First-principles data

Compound & Symmetry & Method & Result \\
\hline
orthorhombic RuZnSr2O5 & Cmc2_1 & DFT-r2SCAN & average Bader volume of Sr 15.6 Å3; average Bader volume of Zn 10.4 Å3; average Bader volume of Ru 11.7 Å3; average Bader volume of O 12.9 Å3 \\
MgV3O6 & P1 & r2SCAN+U & average Bader volume of Mg 4.9 Å3; average Bader volume of V 7.9 Å3; average Bader volume of O 13.9 Å3 \\
YZrRu & P-62m & DFT-r2SCAN & average Bader volume of Y 16.4 Å3; average Bader volume of Zr 17.8 Å3; average Bader volume of Ru 31.6 Å3 \\
triclinic Mn3CuLa4O12 & P-1 & r2SCAN+U & average Bader volume of La 17.4 Å3; average Bader volume of Cu 8.5 Å3; average Bader volume of Mn 7.1 Å3; average Bader volume of O 11.7 Å3 \\
orthorhombic RhNbS4 & Pmn2_1 & r2SCAN+rVV10 & average Bader volume of Rh 13.5 Å3; average Bader volume of Nb 11.6 Å3; average Bader volume of S 22.5 Å3 \\
Sc3HfAu4 & R-3m & DFT-r2SCAN & average Bader volume of Sc 11.0 Å3; average Bader volume of Hf 14.0 Å3; average Bader volume of Au 27.1 Å3 \\
orthorhombic Ag2RuLa3 & Immm & DFT-r2SCAN & average Bader volume of La 25.1 Å3; average Bader volume of Ru 31.1 Å3; average Bader volume of Ag 33.7 Å3 \\
monoclinic TiIn2F8 & C2/m & r2SCAN+U+rVV10 & average Bader volume of In 16.0 Å3; average Bader volume of Ti 6.5 Å3; average Bader volume of F 15.2 Å3 \\
hexagonal Sn5Sb & P6/mmm & DFT-r2SCAN & average Bader volume of Sn 27.4 Å3; average Bader volume of Sb 30.5 Å3 \\
CaAu6Ga3 & P1 & DFT-r2SCAN & average Bader volume of Ca 14.2 Å3; average Bader volume of Au 24.1 Å3; average Bader volume of Ga 14.5 Å3 \\
Sr2Ni12Ge7 & P-6 & DFT-r2SCAN & average Bader volume of Sr 16.2 Å3; average Bader volume of Ni 12.7 Å3; average Bader volume of Ge 15.6 Å3 \\
tetragonal Co8Ge & I4/mmm & DFT-r2SCAN & average Bader volume of Co 10.8 Å3; average Bader volume of Ge 13.7 Å3 \\